First-principles data

Formula & Space group & Case & Theory & Remark & Result \\
\hline
4H-SiC & P63mc & B on C's site next to a vacancy of C, on the quasi-cubic site of C and the quasi-cubic site of C, net spin 0 μB at charge +1 and 1 μB at charge 0 & HISS & the carrier changes its orbital on the way; such barriers missed their lab check, and real ones can be far lower & Marcus activation energy for electron capture by the defect in charge state +1 0.18 eV; classical hole trapping barrier from configuration-coordinate potential energy curves, defect charge 0 before capture 1.08 eV; Marcus barrier for hole capture in charge state 0 0.99 eV \\
β-Ga2O3 & C2/m & Ca on Ga's site next to a vacancy of Ga, on the Ga site with 4 O neighbours at a mean 1.84 Å and the Ga site with 6 O neighbours at a mean 2.00 Å, net spin 0 μB at charge -2 and 1 μB at charge -3, in a metastable form at charge -2 & HSE & one charge is never the lowest (negative U); may be a broken-symmetry spin state; the pair isn't bound at some charges; an unsure charge correction; the carrier's state changes on the way, so the curve is extrapolated; the carrier changes its orbital on the way; such barriers missed their lab check, and real ones can be far lower & Marcus activation energy for electron capture by the defect in charge state -2 0.36 eV \\